First-principles data

Crystal, Space group, Method, Remark, E_form [eV/atom]
MgZnHgTe3, Imm2, PET-OMat-S (machine-learned potential), -, -0.49
InPbAsI2, P-6m2, LDA, doubtful: it includes the strain energy of another functional's geometry, -0.35